Compound & Symmetry & Case & Method & Result \\
\hline
C$_{2}$H$_{4}$O$_{2}$SSe & Pc, #7 & pressurized to 4.5 GPa & rVV10 & hole mass (harmonic mean over directions) 1.202 m_e \\
Ba2Cd2AsSbF2 & P4mm & - & PET-MAD-S 1.6 (machine-learned potential) & volume 25 Å³/atom \\